Computed values

crystal	functional	shortest interatomic distance across the interface [angstrom]	dipole-induced potential shift at the interface [eV]
hexagonal TaSi₂(101̄0) on trigonal AgScSe₂(101̄0)	r2SCAN+rVV10	2.43	-1.67
hexagonal Lu(0001) on cubic RuTe₂(111)	r2SCAN+rVV10	2.81	-1.12
orthorhombic V₂C(110) on tetragonal InGaP₂(100) [zincblende (110)]	r2SCAN+rVV10	2.36	-1.24
tetragonal Mn₃Ga(112) on tetragonal NiF₂(101)	r2SCAN+rVV10	2.00	-0.99